Simulation summary

crystal	system	theory	remark	result
adsorbate-free Co (0001) facet	surface Co atom (bonded to 9 Co, and to C of the adsorbate; 0.1 Å above the adsorbate-free surface's top heavy atom; one of 2 alike) beside the adsorbed product of the step Co(C5H5)(CO)* → Co(C5H5)* + CO* (earlier: CoCp(CO)2 dissociates at its bond to CO), coverage 1.19 per nm²	PBEsol ΔSCF on r2SCAN+rVV10 geometries	its lab check passed, but had no case like this; its calibration, in a metal, may not carry over; the product may have lower forms; about the mean of a spin-split line	Co 2p3/2 binding energy (referenced to the Fermi level, calibrated to one measured line) 778.70 eV
fluorinated m-HfO2(-111) slab with 18.3 F atoms per nm² of surface	Co atom (bonded to 7 C) of intact adsorbed CoCp(CO)2, coverage 0.76 per nm²	PBEsol ΔSCF on r2SCAN+rVV10 geometries	its lab check passed, but had no case like this; the surface is metastable, as it has a lower form; its calibration, in a metal, may not carry over; a bond of the surface opens; less sure for a transition metal in a compound	Co 2p3/2 core-level binding energy (CLBE, from the surface's pre-adsorption vacuum level, aligned to one measured peak) 786.79 eV
pristine NiSi(010) in the Pnma setting with b as the smallest lattice parameter	Co atom (bonded to 4 C and Co) of intact adsorbed dicobalt hexacarbonyl tert-butylacetylene, coverage 0.44 per nm²	r2SCAN ΔSCF on r2SCAN+rVV10 geometries	its lab check passed, but had no case like this; the thin slab distorts; the surface is metastable, as it has a lower form; partly dissociated, with a bond stretched by over 18%; its calibration, in a metal, may not carry over; a bond of the surface opens; less sure for a transition metal in a compound	Co 2p3/2 binding energy (referenced to the Fermi level, calibrated to one measured line) 779.78 eV
(111)-oriented CoSi2 with a bare surface ending in the atomic planes Si, Co, Si	surface Co atom (bonded to 7 Si, and to W of the adsorbate; 0.3 Å below the adsorbate-free surface's top heavy atom) beside reacted WCl6 (split into Cl5W (on Co and Si) and Cl (on Si)), coverage 0.91 per nm²	r2SCAN ΔSCF on r2SCAN+rVV10 geometries	its lab check passed, but had no case like this; its calibration, in a metal, may not carry over; other products may be lower	Co 2p3/2 binding energy (referenced to the Fermi level, calibrated to one measured line) 778.88 eV